Calculations on Ag2InGaGeO6 (C2, monoclinic) with DFT-HSE06 yield an In–neighbour distance averaged over the 6 closest atoms of 2.156 Å and a Ga–neighbour distance averaged over the 6 closest atoms of 2.014 Å.